At the DFT-HSE06 level, a neutral carbon interstitial defect (C$_{\mathrm{i}}$) in intermetallic Mg$_6$Ir (Cmcm, no. 63) (supercell size: 42 atoms, chemical potential limit: Ir-rich) (remark: doubtful: it includes the strain energy of another functional's geometry) shows a formation energy of 1.5 eV. According to MS2, the (001) facet of BeP$_2$ (beryllium phosphide) (P4$_1$2$_1$2, no. 92) (17.0 Å slab) (remark: doubtful: it includes the strain energy of another functional's geometry) has a surface energy of 0.8 J/m2. According to DFT-HSE06, strontium substituting for lanthanum (Sr$_{\mathrm{La}}$) (site 1 of 2) in cubic La$_2$O$_3$ (Ia$\bar{3}$, no. 206) (substituted fraction x = 1/16) (remark: doubtful: it includes the strain energy of another functional's geometry) has a substitution energy of 4.9 eV. According to DFT-PBEsol, Hf6Fe5Rh (C2/m) has a density of states within about 0.4 eV of the Fermi level of 0.656 states/eV per atom, a spin polarisation near the Fermi level of 22.32 % and a largest spin moment on one atom of 0.335 μB.